{"formula": "Ba2ZrTiO6", "sg": "Fm-3m", "case": "neutral Zr vacancy, 40-atom cell", "xc": "r²SCAN", "remark": "doubtful: the moment doesn't fit the electron count, so bands are partly filled on this k-mesh", "net spin magnetization integrated over the cell [Bohr magnetons]": 3.333, "largest on-site spin moment [Bohr magnetons]": 0.395}